tetragonal NTa2Zr [P4/nmm] by PBEsol → magnetic moment 0.00 μB/atom
monoclinic N2WY [C2/m] by r2SCAN → average surface energy of the equilibrium crystal shape 1.18 J/m², percentage area of the main crystallographic form in the equilibrium habit 65 %, equilibrium morphology flatness 1.068, elongation of the equilibrium morphology 1, particle sphericity from the Wulff construction 0.81, E_f of a 5 nm nanoparticle -0.914 eV/atom